Calculated properties

When acetylacetone (enol) adsorbed on hydroxylated α-Al2O3(1-102), with 4.1 terminal OH and 4.1 bridging OH per nm² (coverage 0.82 × 10¹⁴ cm⁻², molecular state) is calculated with HSE06-D3//r2SCAN+rVV10 (remark: not checked against measurements; at best metastable, as a reacted form is lower in r2SCAN+rVV10), the adsorption energy, negative when adsorption is favourable is -1.71 eV. We ran ωB97X-D3(BJ) on the transition state of the gas-phase silylation SiH2I2 + SiH2Cl2 → SiH2ISiHCl2 + HI (singlet path) and found that its magnitude of ν$_{imag}$ is 812 cm-1, its additional inter-reactant Si–H bond distance is 1.65 Å, its Mayer bond order for the additional inter-reactant Si-H bond is 0.34 and its Hirshfeld partial charge summed over the first reactant's atoms is -0.15 e. When an O atom (neighbours Ga at 1.87 Å (which has 5 O), Ga at 1.95 Å (6 O), Ga at 2.06 Å (6 O), Ga at 2.09 Å (5 O)) in amorphous oxide of In and Ga in the atomic ratio 1:5 (no defects, quench #2, broadening = 1 eV, energy calibrated to expt. ZnO peak) is calculated with r2SCAN with a full core hole (remark: not checked against measurements; a learned potential made the glass), the σ$_{peak}$ (O K-edge absorption, 1st of 2 peaks) is 1.20 Mb and the oxygen K-edge photoabsorption cross section at peak 2 of 2 is 0.98 Mb. We ran DFT-HSE06 on an N dangling bond back-bonded to two Si with H added, near the interface of Si$_{3}$N$_{4}$ with the polar faces of Al$_{0.25}$Ga$_{0.75}$N (a-Si$_{3}$N$_{4}$/Al$_{0.25}$Ga$_{0.75}$N(000$\bar{1}$) N-face, interface 2, 3.4 Å into the a-Si$_{3}$N$_{4}$) (remark: one site in one model; a lower structure may be missing; not checked against measurements) and found that its H binding energy, E$_{F}$ at the center of the Al$_{0.25}$Ga$_{0.75}$N band gap, reference interstitial H 5.7 Å into amorphous Si$_{3}$N$_{4}$, positive when bound is 1.69 eV. When those unreacted O-H bonds that were held in place (2 per cell) around the step O-H* + (O)2MoCl3* → (O)3MoCl2* + HCl (earlier: MoCl5 binds at O-H and loses Cl as HCl, then the grafted group loses Cl as HCl to another O-H) on amorphous SiO$_{2}$ surface model (OH coverage = 4.1 nm⁻²) (lateral cell size 1.5 nm²) is calculated with finite-field PBEsol (remark: not checked against measurements; one small patch, and a learned potential made the glass; the product may have lower forms; each bond is taken as a local mode), the total IR int. of their str. modes (after step, out-of-plane E-field) is 64 km/mol. We ran LAK on r2SCAN geometries on an In atom (neighbours O at 2.07, 2.10, 2.17, 2.17 and 2.18 Å; nearest metal Ga at 3.02 Å; 4.96 Å from the defect) at an O vacancy holding one H (charge 0; as H on metal; the missing O was bonded to 3 In and 1 Zn; nearest metals Zn at 1.8 Å, In at 2.2 Å, In at 2.4 Å, In at 2.4 Å and Ga at 3.7 Å) in am-InGaZnO$_{4}$ (remark: a learned potential made the glass; it may ionize in a larger cell; this form is never the stable one in HSE06) and found that its s-projected atomic spin population (PAW sphere) is 0.003 electrons, its p contribution to the atom's net spin in its projector augmented-wave (PAW) sphere is 0.003 electrons and its spin-up minus spin-down d occupation in the atom's PAW sphere is 0.001 electrons. We ran DFT-r2SCAN on a boron–sulfur defect pair (B$_{Si}$–S$_{C}$) in 4H-SiC (4H polytype, charge +1, on the Si site with 4 C at 1.88 to 1.89 Å and the C site with 4 Si at 1.88 to 1.90 Å, atom: Si with 3 C at 1.84 Å and 1 S at 2.18 Å, 2.2 Å from the defect) and found that its Si Bader charge q (ground state) is 2.72 e and its change in Si Bader charge relative to the perfect crystal is -0.02 e. When the [Ag(C$_{2}$H$_{4}$NO$_{2}$)(OH)]⁻ anion in water (linear, singlet, ligand bound by 1 amine N; ligand, in any protonation state: glycinate) is calculated with B3LYP-D4/C-PCM with 12 explicit outer waters, the average Ag–N(amino) bond distance is 2.150 Å, the mean Ag–OH bond distance is 2.120 Å, the number of hydrogen bonds donated to outer-sphere water molecules is 1 and the no. of H-bonds accepted from outer H₂O is 7. When the etch step *RuO3 + *O → RuO4(g) (the Ru is an adatom, and takes O from the terrace) on (10$\bar{1}$0) surface of ruthenium carrying 1.1 O per nm² on the terrace (lateral cell area of 0.92 nm²) is calculated with transition-state theory on RPBE//r2SCAN+rVV10 (remark: not checked against measurements; a higher saddle may lie on the way; its electronic state is in doubt; r2SCAN+rVV10's magnetism here may be an artefact; the products lie above the transition state; the saddle may be that of another motion), the log10 of the rate constant for crossing the barrier (in s⁻¹) at 25 °C is 2.8, the log10 of the rate constant for crossing the barrier (in s⁻¹) at 250 °C is 7.1 and the log10 of the rate constant for crossing the barrier (in s⁻¹) at 600 °C is 9.4. When a Cl atom (bonded to Mo) of intact adsorbed MoO2Cl2 on hydroxylated anatase TiO2(001), with 4.7 terminal OH per nm² (coverage 0.78 per nm²) is calculated with r2SCAN ΔSCF on r2SCAN+rVV10 geometries (remark: its lab check passed, but had no case like this; the real surface's full reconstruction is left out), the BE(Cl 2p3/2) relative to E$_{vac}$ of the surface prior to adsorption (single-line experimental calibration) is 204.96 eV. We ran r2SCAN+rVV10 on Si,Sn-codoped polar orthorhombic HfO$_{2}$ (Pca2₁) with 3.12% Si and 3.12% Sn on the cation sites (no applied stress, Hf$_{30}$SiSnO$_{64}$ quasirandom supercell (one configuration), homogeneous reversal via polar-spacer layer interchange) (remark: not checked against measurements) and found that its energy of the switched state relative to the initial state, with the dopant sites unchanged is 1.5 meV per formula unit and its spontaneous polarisation along c, taken as half the switched charge is 47.6 μC/cm². We ran HISS on an indium–tin defect pair (In$_{Si}$–Sn$_{Si}$) in diamond cubic Si (M$_{tot}$ = 1 μ_B at q = 0, M$_{tot}$ = 0 μ_B at q = -1) (remark: the pair isn't bound at some charges; such barriers missed their lab check, and real ones can be far lower) and found that its ΔE$_{b}$ for e⁻ capture (Marcus), initial charge state 0 is 0.84 eV and its Marcus activation energy for hole capture by the defect in charge state -1 is 0.15 eV. We ran LAK on r2SCAN geometries on an O atom (bonded to 2 Ga and 1 Zn; 2.74 Å from the defect) at an O vacancy holding one H (charge -1; as H on metal; the missing O was bonded to 1 In and 2 Zn; nearest metals Zn at 1.7 Å, Zn at 1.9 Å, In at 2.3 Å, Ga at 3.3 Å and Ga at 3.7 Å) in non-crystalline In–Ga–Zn oxide with [In]:[Ga]:[Zn] = 1:2:1 (remark: such values missed their lab check; a learned potential made the glass; metals trap two of the electrons, and in HSE06 such forms are almost never as stable as charge +1) and found that its C_Q (e²qQ/h) of ¹⁷O is 3.69 MHz. When the O atom (of those within 4 Å) whose 1s level changes most at an O vacancy holding two H (charge 0) in amorphous oxide of Ga and Zn in the atomic ratio 2:1 is calculated with LAK on r2SCAN geometries (remark: such values missed their lab check; a learned potential made the glass), the mean absolute ¹⁷O NQCC (C_Q) of 8 oxygen sites is 3.67 MHz, the smallest absolute ¹⁷O NQCC (C_Q) of 8 oxygen sites is 2.02 MHz, the maximum absolute nuclear quadrupole coupling constant C_Q of oxygen-17 among 8 sites is 5.75 MHz and the site-to-site variation in the absolute ¹⁷O quadrupole coupling constant C_Q (1σ, 8 sites) is 1.42 MHz. We ran r2SCAN with a full core hole on an O atom (neighbours Zn at 1.95 Å (which has 4 O), Zn at 1.99 Å (4 O), Zn at 1.99 Å (4 O), Zn at 2.05 Å (5 O)) in amorphous In-Zn oxide (In:Zn = 1:5) (defect-free, quenched sample 5, 1 eV broadening, energy scale calibrated to ZnO's measured peak) (remark: not checked against measurements; a learned potential made the glass) and found that its σ$_{peak}$ (O K-edge absorption, 1st of 3 peaks) is 1.15 Mb, its oxygen K-edge photoabsorption cross section at peak 2 of 3 is 0.75 Mb and its peak absorption cross section σ$_{peak}$ at the oxygen K edge (3rd peak out of 3) is 0.49 Mb. When the reaction SH* → S* + H* (decomposition of an adsorbed fragment; the group's H moves to a surface As atom that is three or more bonds from its site, and its S atom bonds to a surface Al atom that is two bonds from its site) at two bonded surface atoms (Al-SH and As-H) on (110) face of AlAs, otherwise bare (periodic cell with a 1.36 nm² cross section) is calculated with r2SCAN+rVV10 (remark: the saddle covers only part of the step; so low a frequency is only rough), the imaginary wavenumber of the transition state (lower limit) is 107 cm-1. When a freestanding (001)-oriented ZrO$_{2}$ thin film 6 cation layers thick, cut from the ferroelectric orthorhombic Pca2_1 phase (polarization along c, 1×2 surface cell, positive and negative polar surfaces bearing 2 OH⁻ and 2 H⁺ respectively, Sc-doped (2 on Zr sites, with 1 O vacancy, per 53 Å² cell), dopants in the surface cation layer on the negative side) is calculated with r2SCAN+rVV10 (remark: not checked against measurements), the Sc dopant solution energy vs. bixbyite Sc$_{2}$O$_{3}$ taken in and monoclinic ZrO$_{2}$ expelled is -0.179 eV per Sc. When the zinc blende polymorph of ZnO with an anion-site S fraction of 2.08% (Zn$_{48}$O$_{47}$S supercell, cell shape and volume relaxed to zero stress) is calculated with r2SCAN+rVV10, the Zn effective coordination number is 4.0, the average bond length of Zn is 1.970 Å, the O effective coordination number is 4.0, the average bond length of O is 1.968 Å, the S effective coordination number is 4.0 and the average bond length of S is 2.243 Å. We ran ωB97M-V//ωB97X-D3(BJ) on the gas-phase protolysis SiH(N(CH3)2)3 + N2H4 → Si(N(CH3)2)3(NHNH2) + H2 (remark: this method missed its lab check on activation energies) and found that its activation enthalpy at 298 K relative to the separated reactants on the singlet surface is 143.0 kJ/mol. We ran transition-state theory on RPBE with r2SCAN+rVV10's prefactor on a single Ag adatom on Cu(100) under 1.5% of biaxial compression (remark: not checked against measurements) and found that its site-to-site jump frequency per path along the easiest direction at 25 °C is 9.9e+06 s⁻¹, its site-to-site jump frequency per path along the easiest direction at 100 °C is 1.2e+08 s⁻¹, its site-to-site jump frequency per path along the easiest direction at 250 °C is 2e+09 s⁻¹ and its site-to-site jump frequency per path along the easiest direction at 400 °C is 9.5e+09 s⁻¹. We ran DFT-r2SCAN on a silicon–vacancy defect pair (Si$_{As}$–v$_{As}$) in zinc-blende GaAs (F$\bar{4}$3m, no. 216) (M$_{tot}$ = 0 μ_B at q = +2, M$_{tot}$ = 1 μ_B at q = +1) (remark: one charge is never the lowest (negative U); such barriers missed their lab check, and real ones can be far lower) and found that its height of the crossing point above the initial-state minimum in the configuration coordinate diagram, hole capture at q = +1 is 0.05 eV and its Marcus activation energy for hole capture by the defect in charge state +1 is 0.03 eV. We ran r2SCAN + one-dimensional multiphonon theory with HSE06 coupling on a sulfur–tin defect pair (S$_{N}$–Sn$_{Ga}$) in wurtzite GaN (spin magnetic moments of 0 and 1 μB in charge states +2 and +1, respectively, metastable in charge state +2) (remark: the pair isn't bound at some charges; from an extrapolated curve; such values missed their lab check badly, and real capture can be far faster) and found that its electron trapping cross-section at 300 K, direct multiphonon mechanism, trap charge +2 before capture is 1e-14 cm². When polar orthorhombic (Pca21) Hf0.25Zr0.75O2 with Ga on 6.25% of the cation sites and compensating vacancies on 1.56% of the O sites (stress-free, one quasi-random Zr23Hf7Ga2O63 cell) is calculated with DFT-r2SCAN (remark: not checked against measurements), the B$_{H}$ is 193 GPa and the shear modulus G (VRH) is 89 GPa. We ran r2SCAN+rVV10//rev-vdW-DF2 on the reaction Ir(MeCp)(cod)* → Ir(cyclo[C(CH2)CHCHCHCH])(cod)* + H* on Ir(211) (cod: 1,5-cyclooctadiene) (remark: the same calculation in rev-vdW-DF2 missed its lab check; an adsorbate's ring lies on the surface, and has nearly left its metal) and found that its activation barrier relative to the adsorbed reactant is 0.44 eV. We ran DD-PBE0 on HSE06 geometries on a strontium–titanium defect pair (Sr$_{Hf}$–Ti$_{Hf}$) in ZrHfO$_{4}$ (Pc, no. 7) (polar orthorhombic phase, Hf and Zr in alternate (001) planes, charge -1, spin 1/2, about C1 symmetry, nucleus: Zr with 7 O at 2.02 to 2.30 Å, 3.97 Å from the atom with the most spin) (remark: this charge is never the stable one; the isotropic part lacks core polarization) and found that its anisotropic component (A∥ − A$_{iso}$)/2 of the ⁹¹Zr hyperfine tensor is -5.42 MHz. We ran HSE06 on r2SCAN geometries on an H atom (of a hydroxyl; nearest O at 0.983 and 1.65 Å; its O has Zn at 2.05 Å (which has 4 O), In at 2.13 Å (6 O), In at 2.26 Å (5 O)) at interstitial H (charge -1; as a hydroxyl; nearest metals In at 2.4 Å, In at 2.5 Å, Zn at 2.6 Å, In at 2.7 Å and In at 2.8 Å) in amorphous oxide of In and Zn in the atomic ratio 2:1 (remark: such values missed their lab check, which had only other elements; a learned potential made the glass; it may ionize in a larger cell; metals trap two of the electrons, and in HSE06 such forms are almost never as stable as charge +1; includes a lasting rearrangement of the glass) and found that its ²H quadrupolar coupling constant (C_Q) is 0.226 MHz and its electric-field-gradient (EFG) asymmetry η is 0.10. When an P atom inserted into amorphous Ta$_{4}$N (largest-void insertion with ionic relaxation, mean of the per-site values) is calculated with DFT-r2SCAN (remark: this method missed its lab check; a learned potential made the glass; single hops understate the barrier to diffusion), the lowest single-hop migration barrier is 2.23 eV and the saddle-point solution energy of the lowest-barrier hop vs. bulk P is -0.28 eV. We ran r2SCAN-D4/SMD//B3LYP-D4 on the solution-phase oxidation by HO$_{2}$⁻ of the Ge–Sn linkage in GeF$_{3}$–SnH$_{3}$ (a cluster mimicking GeSn, with water as solvent) (1 M etchant, +3 explicit H2O, multi-step oxidation) (remark: this method missed its lab check) and found that its Gibbs energy of the fourth intermediate relative to the separated reactants (with the bond broken and nothing in its place, 25 °C) is -41.5 kJ/mol, its Gibbs energy of the fifth transition state relative to the separated reactants (Ge-O forms, O-O breaks and H transfer, 25 °C) is -22.1 kJ/mol and its Gibbs energy ΔG of the post-reactive complex relative to the reactants at infinite separation (25 °C) is -421.5 kJ/mol. When the intermediate in the aqueous cleavage of the Si-N bond of Si(CH2SiH3)(OH)2-NHSiH3 (a cluster model of SiCN) by HF with HCl (3 further explicit waters, etchant at 1 mol/L, its parts already together, associative path; at this point: adduct) is calculated with ωB97M-V/SMD//B3LYP-D4, the bond order (Wiberg) of the Si–N linkage to the departing fragment is 0.36, the IAO net charge q(Si) of the central atom is 1.80 e, the IAO charge on the leaving N is -0.95 e and the WBI of the newly formed Si–F bond is 0.51. When the etch step (*N)SiF3 + HF(g) → *NH + SiF4(g) (HF breaking the last Si-N back bond; once the site has reacted with 2 HF) on F/NH-terminated β-Si$_{3}$N$_{4}$(0001) (6.0 F/nm², 6.0 NH/nm²) (periodic slab with a lateral area of 1.50 nm²) is calculated with RPBE//r2SCAN+rVV10 (remark: r2SCAN+rVV10 missed its lab check on barriers), the ΔE‡ relative to the adsorbed reactants is 1.18 eV, the barrier height relative to the separated reactants is 1.13 eV and the reverse activation barrier with respect to the adsorbed final state is 2.26 eV. When the gas-phase abstraction Rh(EtCp)(chd) + Br → Rh(cyclo[CH2CHCHCHCHCH])(EtCp) + HBr (chd: 1,3-cyclohexadiene) is calculated with ωB97X-D3(BJ), the partial atomic charge (Hirshfeld) on Rh in product 1 is 0.30 e, the Br-H distance (new bond, second product) is 1.42 Å, the Mayer bond index for the Br-H bond formed in the second product is 0.99 and the Hirshfeld charge of the bromine atom in the second product is -0.10 e. We ran r2SCAN ΔSCF on r2SCAN+rVV10 geometries on a Ti atom (bonded to 4 Cl, and to O and F of the surface) of intact adsorbed TiCl4 on HfO$_{2}$ (amorphous, 6.7 surface F per nm²) (adsorbate coverage of 0.84 per nm²) (remark: its lab check passed, but had no case like this; one small patch, and a learned potential made the glass; the surface is metastable, as it has a lower form; its calibration, in a metal, may not carry over; a bond of the surface opens; less sure, as electrons probably drifted into a level that the hole pulls down; less sure for a transition metal in a compound) and found that its BE(Ti 2p3/2) relative to E$_{vac}$ of the surface prior to adsorption (single-line experimental calibration) is 463.61 eV.